Computed values

r2SCAN run on Co₂Ge₄LuNb in Immm finished: square root of the Fermi-surface average of v_F² = 3.19 10⁵ m/s, plasma frequency anisotropy ωp,max/ωp,min = 1.33
r2SCAN run on zirconium tritelluride in P2₁/m finished: square root of the Fermi-surface average of v_F² = 7.35 10⁵ m/s, r2SCAN mean in-plane plasma frequency ωp,∥ = 4.68 eV